Computed values

Crystal; Symmetry; Case; Method; Remark; Effective mass of electrons [mₑ]
WMoS2Se2; Cm; sheet, number of layers: 2; PBE+D3(BJ); doubtful; 0.54
Tl3AsSe3; R3m; -; DFT-PBEsol; doubtful: the gap is so narrow that the bands may be inverted; 0.21